r2SCAN+rVV10 predicts that a (001)-oriented LaNiO3/P4mm-KNbO3/LaNiO3 heterostructure with LaO-terminated electrodes under short-circuit boundary conditions (17 cation planes thick, ending in NbO2, cubic perovskite LaNiO3 strained to fit the film, started as one domain, polarity named as it started, at the interface that the polarization points toward) (remark: not checked against measurements; the film split into two opposed domains, so its polarization and field are only means) has a surface density of contacts between the film's Nb and the electrode's La of 25.4 per nm², a min. contact length (film Nb to electrode La) of 3.60 Å, an average Nb(film)–La(electrode) contact distance of 3.60 Å, a surface density of contacts between the film's K and the electrode's La of 6.3 per nm², a min. contact length (film K to electrode La) of 4.25 Å and an average K(film)–La(electrode) contact distance of 4.25 Å.